| Compound | Case | Functional | Mass-weighted structural difference ΔQ = (Σ m_i ΔR_i²)^½ between charge states 0 and -1 [amu^½ Å] | Maximum atomic displacement between charge states 0 and -1 [Å] |
|---|---|---|---|---|
| Si (silicon) | (In_Si + Ni_i) complex, μ_tot(q = 0) = 1 μB, μ_tot(q = -1) = 0 μB, q = -1 in a metastable atomic configuration | r2SCAN | 2.15 | 0.25 |